| crystal | space group | method | result |
|---|---|---|---|
| ThIn₂PbTe₄ | P2/m, no. 10 | r²SCAN+rVV10 | effective mass of holes in the b direction 0.24 m_0; hole effective mass at 3° from the normal to the ab plane 0.26 m_0; effective hole mass along a direction 3° from the a axis 0.64 m_0 |
| Cu₂SrS₂ | Fddd, no. 70 | r2SCAN meta-GGA | effective mass of holes in the b direction 0.57 m_0; c-axis hole effective mass 0.68 m_0; hole effective mass along a 0.70 m_0 |
| CsRb3H4 | I4/mmm | r²SCAN+rVV10 | m_h* (ab plane) 0.87 m_0; c-axis hole effective mass 1.2 m_0 |
| ZnCa₂O₂Br₂ | I4/mmm, no. 139 | r²SCAN+rVV10 | m_h* (ab plane) 0.48 m_0 |
| YLuS₃ | Cmcm, no. 63 | r2SCAN meta-GGA | c-axis hole effective mass 0.35 m_0; effective mass of holes in the b direction 1.4 m_0; hole effective mass along a 1.6 m_0 |
| Ti₄CaN₆ | Cmcm, no. 63 | r2SCAN meta-GGA | hole effective mass along a 0.55 m_0; c-axis hole effective mass 1.2 m_0; effective mass of holes in the b direction 1.3 m_0 |
| low-cristobalite gallium phosphate | - | r2SCAN meta-GGA | hole effective mass along a 4.4 m_0; c-axis hole effective mass 5.2 m_0; effective mass of holes in the b direction 14 m_0 |
| CuCaO₂ | P2₁/c, no. 14 | r2SCAN meta-GGA | hole band mass in a direction inclined at 6° to [001] 1.9 m_0; effective mass of holes in the b direction 2.4 m_0; m* of holes at 6° from the normal to (100) 21 m_0 |
| CuRbO | I4/mmm, no. 139 | r2SCAN meta-GGA | c-axis hole effective mass 2.8 m_0 |
| C₁₉H₁₉NO | Cc, no. 9 | r²SCAN+rVV10 | c-axis hole effective mass 2.1 m_0 |
| K₂SiTe₃O₁₂ | R3̄m, no. 166 | r2SCAN meta-GGA | m_h* (ab plane) 6.9 m_0; c-axis hole effective mass 2.8 m_0 |
| KRe2O4F7 | P2/c | r²SCAN+rVV10 | hole eff. mass (22° from [101]) 2.5 m_0; effective hole mass along a direction 27° from the a axis 8.8 m_0 |
| C17H12BrNO | P-1 | r²SCAN+rVV10 | hole eff. mass (15° from [111̄]) 2.9 m_0; hole eff. mass (23° from [111]) 4.9 m_0; m* of holes at 27° from the normal to (100) 7.0 m_0 |
| CoGaCrO4 | P4122 | r²SCAN+U | m_h* (ab plane) 5.2 m_0; c-axis hole effective mass 15 m_0 |
| LaMoO4Cl | P21/c | r2SCAN meta-GGA | effective mass of holes in the b direction 0.93 m_0; c-axis hole effective mass 1.9 m_0 |
| Sn₂MgCa₃ | Ibam, no. 72 | r2SCAN meta-GGA | c-axis hole effective mass 0.53 m_0; hole effective mass along a 0.70 m_0; effective mass of holes in the b direction 13 m_0 |